DFT results

fluorine incorporated in place of oxygen in a low-density amorphous InGaZnO4 network (mass density 5.24 g/cm³), charge -1, as a fluoride ion, with two electrons trapped near it, with F bonded to Zn at 2.07 Å, In at 2.20 Å, Zn at 2.42 Å by r²SCAN (remark: a learned potential made the glass; in a larger cell the conduction band may take its electrons) → ω_max of the defect (harmonic, host fixed) 334 1/cm, Bader charge on that F atom -0.82 e